DFT results

compound; symmetry; method; electron effective mass [mₑ]
Cs3Sr2CaCl9; P-3m1; r2SCAN+rVV10; 0.42
C8H10Br2; C2/c; r2SCAN+rVV10; 2.40
K2LiScP2; Ibam; r2SCAN+rVV10; 1.80
FrVP2S7; C2; r2SCAN+rVV10; 9.70
RbGaCr2O8; C2/m; DFT-r2SCAN; 4.20
PbBeGeO4; Cm; DFT-r2SCAN; 1.40
Zr3O3N2; Cmc21; DFT-r2SCAN; 1.40
Ag2PdF5; C2/c; DFT-r2SCAN; 7.40
AgPbSF; P4/nmm; DFT-r2SCAN; 0.94
RbMnAuTe2; Cmme; r2SCAN+rVV10; 0.69
C3H4KN3OS3; P-1; r2SCAN+rVV10; 2.10
CePmO2Te; I4mm; DFT-r2SCAN; 2.10